Simulation summary

| compound | method | result |
|---|---|---|
| CaGa2As2 (10-14) (R-3m) covered by TaSb2 (20-1) (C2/m) | r2SCAN+rVV10 | closest atomic contact across the interface 2.71 angstrom; interfacial dipole energy 1.04 eV |
| 6H SiC (0001)B covered by CuTe (001) (Pmmn) | r2SCAN+rVV10 | closest atomic contact across the interface 2.64 angstrom; interfacial dipole energy -0.610 eV |
| Fddd TiSi2(111) on P4/nmm TmOI(001) | r2SCAN+rVV10 | closest atomic contact across the interface 3.70 angstrom; interfacial dipole energy 0.272 eV |
| I4/mcm Mo5Ge3(101) on P4/ncc Sr3SiO5(110) | r2SCAN+rVV10 | closest atomic contact across the interface 1.82 angstrom; interfacial dipole energy 2.91 eV |
| Pbcn FeAl3Si2(001) on I-4 ZnIn2Te4(100) | r2SCAN+rVV10 | closest atomic contact across the interface 2.52 angstrom; interfacial dipole energy -0.632 eV |
| CaF2 (111) (Fm-3m) covered by Mg (0001) (P63/mmc) | r2SCAN+rVV10 | closest atomic contact across the interface 2.05 angstrom; interfacial dipole energy 1.23 eV |
| Fm-3m Ag(100) on F-43m YNiSb(100) | r2SCAN+rVV10 | closest atomic contact across the interface 2.56 angstrom; interfacial dipole energy 0.664 eV |
| BiOCl (001) (P4/nmm) covered by Au (100) (Fm-3m) | r2SCAN+rVV10 | closest atomic contact across the interface 2.86 angstrom; interfacial dipole energy 0.385 eV |
| YPtSb (100) (F-43m) covered by Zr2Si (001) (I4/mcm) | r2SCAN+rVV10 | closest atomic contact across the interface 2.70 angstrom; interfacial dipole energy 0.316 eV |
| GdScO3 (001) (Pnma) covered by ScGe (010) (Cmcm) | r2SCAN+rVV10 | closest atomic contact across the interface 2.03 angstrom; interfacial dipole energy -0.0280 eV |
| BaBiO3 (10-1) (C2/m) covered by AcH2 (110) (Fm-3m) | r2SCAN+rVV10 | closest atomic contact across the interface 2.40 angstrom; interfacial dipole energy -2.44 eV |
| Cu2CdSiSe4 (010) (Pmn21) covered by Ag (111) (Fm-3m) | r2SCAN+rVV10 | closest atomic contact across the interface 2.57 angstrom; interfacial dipole energy 0.0717 eV |
| GaSe (0001) (P-6m2) covered by V2AlC (0001) (P63/mmc) | r2SCAN+rVV10 | closest atomic contact across the interface 2.44 angstrom; interfacial dipole energy 0.600 eV |
| K2O (111) (Fm-3m) covered by Ta (110) (Im-3m) | r2SCAN+rVV10 | closest atomic contact across the interface 3.67 angstrom; interfacial dipole energy 2.87 eV |
| InN (10-10) (P63mc) covered by Y2C (10-14) (R-3m), fit 3 | r2SCAN+rVV10 | closest atomic contact across the interface 2.30 angstrom; interfacial dipole energy -1.27 eV |
| Al2O3 (01-12) (R-3c) covered by Nb5Se4 (110) (I4/m), fit 2 | r2SCAN+rVV10 | closest atomic contact across the interface 2.33 angstrom; interfacial dipole energy 0.147 eV |
| Fm-3m Al(110) on P63/mmc AgAlO2(10-10) | r2SCAN+rVV10 | closest atomic contact across the interface 1.77 angstrom; interfacial dipole energy -0.540 eV |
| Fm-3m Ca(100) on Fm-3m MgO(100), fit 2 | r2SCAN+rVV10 | closest atomic contact across the interface 2.51 angstrom; interfacial dipole energy 1.21 eV |
| YNbO4 (010) (C2/c) covered by AuSn (0001) (P63/mmc) | r2SCAN+rVV10 | closest atomic contact across the interface 2.28 angstrom; interfacial dipole energy -0.0139 eV |
| Si (100) (Fd-3m) covered by KNbO3 (010) (Amm2) | r2SCAN+rVV10 | closest atomic contact across the interface 1.63 angstrom |
| InGa3N4 (010) (Cm) [wurtzite (11-20)] covered by Pd (100) (Fm-3m) | r2SCAN+rVV10 | closest atomic contact across the interface 2.03 angstrom; interfacial dipole energy 0.474 eV |
| CuBS2 (101) (I-42d) covered by HfSi (210) (Pnma) | r2SCAN+rVV10 | closest atomic contact across the interface 2.30 angstrom; interfacial dipole energy -0.493 eV |
| C (111) (Fd-3m) covered by Ag2BaS2 (0001) (P-3m1) | r2SCAN+rVV10 | closest atomic contact across the interface 2.05 angstrom |
| MnO2 (100) (P42/mnm) covered by Co2B (110) (I4/mcm) | r2SCAN+rVV10 | closest atomic contact across the interface 1.89 angstrom; interfacial dipole energy -2.53 eV |
| I4/m Hf5Te4(100) on P3121 Te(10-10), fit 2 | r2SCAN+rVV10 | closest atomic contact across the interface 2.83 angstrom; interfacial dipole energy -1.30 eV |
| I41/amd YSi2(101) on P4/nmm BiOF(001) | r2SCAN+rVV10 | closest atomic contact across the interface 2.17 angstrom; interfacial dipole energy 0.0164 eV |
| ZrSiO4 (110) (I41/amd) covered by TiRu (100) (Pm-3m) | r2SCAN+rVV10 | closest atomic contact across the interface 1.96 angstrom; interfacial dipole energy -0.119 eV |
| I41md NbAs(101) on Pmn21 AgCu2PS4(110) | r2SCAN+rVV10 | closest atomic contact across the interface 2.37 angstrom; interfacial dipole energy -0.358 eV |
| AlNbO4 (20-1) (C2/m) covered by Ir (100) (Fm-3m) | r2SCAN+rVV10 | closest atomic contact across the interface 2.07 angstrom; interfacial dipole energy 0.997 eV |
| Sr4P2O (101) (I4/mmm) covered by LaCu2 (0001) (P6/mmm) | r2SCAN+rVV10 | closest atomic contact across the interface 2.34 angstrom; interfacial dipole energy 2.59 eV |
| AlGa3N4 (010) (Cm) [wurtzite (11-20)] covered by PtSb (10-10) (P63/mmc) | r2SCAN+rVV10 | closest atomic contact across the interface 2.19 angstrom; interfacial dipole energy 0.124 eV |
| P-62m TaN(10-11) on P-1 HfZrO4(001) [baddeleyite (001)] | r2SCAN+rVV10 | closest atomic contact across the interface 1.95 angstrom; interfacial dipole energy 0.107 eV |